| compound | symmetry | case | method | remark | result |
|---|---|---|---|---|---|
| BaSrH3NSe6 | P-62c | - | PET-MAD-S 1.6+D3(BJ) (machine-learned potential) | - | E_form -0.59 eV atom⁻¹ |
| Cu1 H3 K1 | I4/mcm, No. 140 | Ba dopant on a K site, 1 of 8 replaced | r²SCAN | doubtful | substitution energy -1.66 eV |
| B20 CoSi | - | neutral Si monovacancy, 32-site supercell, μ_Si at the Si-rich limit | PET-OMat-S (machine-learned potential) | - | formation enthalpy 2.05 eV |
| PbHgS2 | R3m | - | LAK | - | calculated Eg 1.40 eV |
| SnGeSi2O8 | P1 | - | PBEsol | - | mean atomic volume 17.0 A^3/atom |
| Ag1 F4 K1 Li2 | I-4, No. 82 | - | LDA | doubtful: it includes the strain energy of another functional's geometry | E_form -2.48 eV atom⁻¹ |
| Cl6 Ge1 Hg1 | - | 2D sheet | HSE06@PBE | - | calculated Eg 3.78 eV |
| β-Sn3N4 | P63/m | (0001) surface, 3.5 Å film | PBEsol | doubtful: it includes the strain energy of another functional's geometry | γ_surf 0.86 J/m2 |
| As1 In3 Sb2 | Imm2, No. 44 | neutral Sb monovacancy (site 2 of 2), biaxially strained by -0.75% in the (100) plane ({110} in cubic notation), cell of 30 atoms | PBEsol | - | average nearest-neighbor outward relaxation at the defect site -0.197 angstrom; maximum atomic displacement in the host lattice 0.750 angstrom |
| N2 Ta1 V1 | Cm, No. 8 | - | r²SCAN | - | E_form -1.25 eV atom⁻¹ |
| Ge1 O2(001) surface | P43212, No. 96 | 9.1-Å-thick slab | SevenNet-l3i5 (machine-learned potential) | - | γ_surf 1.36 J/m2 |
| S1 Se1 Sn3 Te1 | P3m1, No. 156 | neutral Sn monovacancy (next to 3 S and 3 Se), vs. pure elements, 24 atoms/cell | MS2 | doubtful: it includes the strain energy of another functional's geometry | formation enthalpy 0.55 eV |
| Al2 Ga3 In1 N6 | Pm, No. 6 | neutral N monovacancy (site 4 of 6), 24-atom supercell | PBEsol | doubtful | net spin magnetization integrated over the cell 0.128 μB; largest local spin magnetic moment μ_spin 0.021 μB |
| F3 Mg3 N1 | Pm-3m, No. 221 | neutral N self-interstitial, vs. pure elements, 28 atoms/cell | AM05 | doubtful: it includes the strain energy of another functional's geometry | formation enthalpy 4.51 eV |
| Mg1 Se2 Zn1 | P-4m2, No. 115 | - | rSCAN | - | calculated largest energy gap near the Fermi level 2.278 eV; calculated energy gap between occupied and unoccupied states 2.278 eV |
| monoclinic HfO2(001) surface | P21/c, No. 14 | 5.2-Å-thick slab | PBEsol | - | ionisation energy 7.18 eV |